| Crystal | Case | Functional | Remark | Quadrupole coupling C_Q of ¹⁷O [MHz] |
|---|---|---|---|---|
| low-density a-InGaZnO4 (ρ = 5.24 g/cm³) | O atom (bonded to 1 In and 2 Ga; 3.36 Å from the defect) at an O vacancy holding one H (charge -1; as H on metal; the missing O was bonded to 2 In, 1 Ga and 1 Zn; nearest metals Zn at 1.8 Å, Ga at 1.9 Å, In at 2.0 Å, In at 2.6 Å and In at 3.8 Å) | HSE06 on r2SCAN geometries | such values missed their lab check; a learned potential made the glass; it may ionize in a larger cell; metals trap two of the electrons, and in HSE06 such forms are almost never as stable as charge +1 | 6.12 |